Calculated properties

## FeSi-type osmium monosilicide in P213, V_Si^{0} center, cell size N_atoms = 32
DFT-PBE results
mean radial displacement of the defect's first coordination shell (positive outward): -0.017 Å
largest displacement of a host atom: 0.120 Å

## WMoN2 in P3m1, neutral Mo-on-W antisite, under +1% of biaxial strain in the (0001) plane, 36-atom cell, from the pure elements
DFT-PBE results
E_form: -0.44 eV

## 1T'-molybdenum ditelluride, In_Mo center (site 1 of 2), doped with 25% indium
PBE+D3(BJ) results
a-axis length: 6.359 Å
unit cell dimension b: 3.487 Å
unit-cell edge length c: 13.65 Å
average bond length at the dopant site (8 nearest neighbors): 3.014 Å
lattice volume change on a per-atom basis: 4.011 %

## Sc3Ga2N5 in C2/m, (001) surface, 14.8 Å film
PET-OMat-S (machine-learned potential) results
γ_surf: 1.70 J/m2